Compound & Case & Method & Remark & Result \\
\hline
isolated system of one neutral niobium atom and one neutral rhenium atom & ΔE = E$_{pair}$ − ΣE_atom, lowest electronic state identified & scalar-relativistic r²SCAN & not checked against measurements & interatomic potential energy U(r) at r = 0.8 Å 621.8 eV; interatomic potential energy U(r) at r = 0.9 Å 367.5 eV; interatomic potential energy U(r) at r = 1 Å 218.0 eV \\
isolated system of one neutral sulfur atom and one neutral iodine atom & ΔE = E$_{pair}$ − ΣE_atom, lowest electronic state identified & scalar-relativistic LDA & not checked against measurements & interatomic potential energy U(r) at r = 2 Å -2.394 eV; interatomic potential energy U(r) at r = 2.2 Å -3.422 eV \\
an isolated pair of neutral Te and I atoms & lowest electronic state found, relative to the separate atoms & scalar-relativistic MP2 & not checked against measurements & interatomic potential energy U(r) at r = 1.4 Å 67.22 eV; interatomic potential energy U(r) at r = 1.5 Å 46.04 eV; interatomic potential energy U(r) at r = 1.6 Å 31.08 eV; interatomic potential energy U(r) at r = 1.8 Å 12.96 eV; interatomic potential energy U(r) at r = 2 Å 4.069 eV; interatomic potential energy U(r) at r = 2.2 Å -0.021 eV \\
an isolated pair of neutral P and As atoms & lowest electronic state found, relative to the separate atoms & scalar-relativistic r²SCAN & not checked against measurements & interatomic potential energy U(r) at r = 0.2 Å 9355.3 eV; interatomic potential energy U(r) at r = 0.25 Å 5826.8 eV; interatomic potential energy U(r) at r = 0.3 Å 3773.6 eV; interatomic potential energy U(r) at r = 0.35 Å 2552.5 eV; interatomic potential energy U(r) at r = 0.4 Å 1802.0 eV; interatomic potential energy U(r) at r = 0.45 Å 1321.5 eV \\
isolated system of one neutral hydrogen atom and one neutral cesium atom & ΔE = E$_{pair}$ − ΣE_atom, lowest electronic state identified & scalar-relativistic CCSD(T) & not checked against measurements & interatomic potential energy U(r) at r = 1.3 Å 5.353 eV; interatomic potential energy U(r) at r = 1.4 Å 3.445 eV; interatomic potential energy U(r) at r = 1.5 Å 2.030 eV; interatomic potential energy U(r) at r = 1.6 Å 0.963 eV; interatomic potential energy U(r) at r = 1.8 Å -0.462 eV; interatomic potential energy U(r) at r = 2 Å -1.262 eV \\
isolated system of one neutral ruthenium atom and one neutral iodine atom & ΔE = E$_{pair}$ − ΣE_atom, lowest electronic state identified & scalar-relativistic MP2 & not checked against measurements & interatomic potential energy U(r) at r = 0.35 Å 8849.1 eV; interatomic potential energy U(r) at r = 0.4 Å 6107.2 eV; interatomic potential energy U(r) at r = 0.45 Å 4413.3 eV; interatomic potential energy U(r) at r = 0.5 Å 3285.4 eV; interatomic potential energy U(r) at r = 0.6 Å 1876.4 eV; interatomic potential energy U(r) at r = 0.7 Å 1081.7 eV \\
isolated system of one neutral nitrogen atom and one neutral lutetium atom & ΔE = E$_{pair}$ − ΣE_atom, lowest electronic state identified & scalar-relativistic r²SCAN & not checked against measurements & interatomic potential energy U(r) at r = 1.1 Å 22.12 eV; interatomic potential energy U(r) at r = 1.2 Å 11.42 eV; interatomic potential energy U(r) at r = 1.3 Å 4.964 eV; interatomic potential energy U(r) at r = 1.4 Å 1.001 eV; interatomic potential energy U(r) at r = 1.5 Å -1.439 eV; interatomic potential energy U(r) at r = 1.6 Å -2.880 eV \\
isolated system of one neutral cadmium atom and one neutral tellurium atom & ΔE = E$_{pair}$ − ΣE_atom, lowest electronic state identified & scalar-relativistic Hartree-Fock & not checked against measurements & interatomic potential energy U(r) at r = 2.4 Å 0.397 eV; interatomic potential energy U(r) at r = 2.6 Å -0.181 eV \\
isolated system of one neutral neon atom and one neutral lead atom & ΔE = E$_{pair}$ − ΣE_atom, lowest electronic state identified & scalar-relativistic ωB97M-V & not checked against measurements; lacks spin-orbit coupling, which matters here & interatomic potential energy U(r) at r = 1.5 Å 12.22 eV; interatomic potential energy U(r) at r = 1.6 Å 8.041 eV; interatomic potential energy U(r) at r = 1.8 Å 3.527 eV; interatomic potential energy U(r) at r = 2 Å 1.548 eV; interatomic potential energy U(r) at r = 2.2 Å 0.661 eV; interatomic potential energy U(r) at r = 2.4 Å 0.264 eV \\
isolated system of one neutral cadmium atom and one neutral rhenium atom & ΔE = E$_{pair}$ − ΣE_atom, lowest electronic state identified & scalar-relativistic MP2 & not checked against measurements; lacks spin-orbit coupling, which matters here & interatomic potential energy U(r) at r = 1.1 Å 173.5 eV; interatomic potential energy U(r) at r = 1.2 Å 113.3 eV; interatomic potential energy U(r) at r = 1.3 Å 75.22 eV; interatomic potential energy U(r) at r = 1.4 Å 50.77 eV; interatomic potential energy U(r) at r = 1.5 Å 35.27 eV; interatomic potential energy U(r) at r = 1.6 Å 23.98 eV \\
isolated system of one neutral helium atom and one neutral tungsten atom & ΔE = E$_{pair}$ − ΣE_atom, lowest electronic state identified & scalar-relativistic PBE0 & not checked against measurements & interatomic potential energy U(r) at r = 0.35 Å 673.1 eV; interatomic potential energy U(r) at r = 0.4 Å 476.3 eV; interatomic potential energy U(r) at r = 0.45 Å 343.9 eV; interatomic potential energy U(r) at r = 0.5 Å 252.6 eV \\
an isolated pair of neutral V and Ag atoms & lowest electronic state found, relative to the separate atoms & scalar-relativistic PBE0 & not checked against measurements & interatomic potential energy U(r) at r = 2 Å 0.665 eV; interatomic potential energy U(r) at r = 2.2 Å -0.678 eV; interatomic potential energy U(r) at r = 2.4 Å -1.227 eV \\
isolated system of one neutral carbon atom and one neutral platinum atom & ΔE = E$_{pair}$ − ΣE_atom, lowest electronic state identified & scalar-relativistic PBE0 & not checked against measurements & interatomic potential energy U(r) at r = 0.5 Å 723.1 eV; interatomic potential energy U(r) at r = 0.6 Å 403.7 eV; interatomic potential energy U(r) at r = 0.7 Å 226.5 eV \\
isolated system of one neutral magnesium atom and one neutral selenium atom & ΔE = E$_{pair}$ − ΣE_atom, lowest electronic state identified & scalar-relativistic PBE0 & not checked against measurements & interatomic potential energy U(r) at r = 1.8 Å 0.578 eV; interatomic potential energy U(r) at r = 2 Å -1.308 eV; interatomic potential energy U(r) at r = 2.2 Å -1.856 eV \\
an isolated pair of neutral K and Mo atoms & lowest electronic state found, relative to the separate atoms & scalar-relativistic ωB97M-V & not checked against measurements & interatomic potential energy U(r) at r = 1.2 Å 55.19 eV; interatomic potential energy U(r) at r = 1.3 Å 37.46 eV; interatomic potential energy U(r) at r = 1.4 Å 25.52 eV; interatomic potential energy U(r) at r = 1.5 Å 17.29 eV; interatomic potential energy U(r) at r = 1.6 Å 11.74 eV; interatomic potential energy U(r) at r = 1.8 Å 5.645 eV \\
isolated system of one neutral krypton atom and one neutral palladium atom & ΔE = E$_{pair}$ − ΣE_atom, lowest electronic state identified & scalar-relativistic r²SCAN & not checked against measurements & interatomic potential energy U(r) at r = 0.7 Å 810.8 eV; interatomic potential energy U(r) at r = 0.8 Å 500.1 eV; interatomic potential energy U(r) at r = 0.9 Å 306.5 eV; interatomic potential energy U(r) at r = 1 Å 187.9 eV; interatomic potential energy U(r) at r = 1.1 Å 116.9 eV; interatomic potential energy U(r) at r = 1.2 Å 73.95 eV \\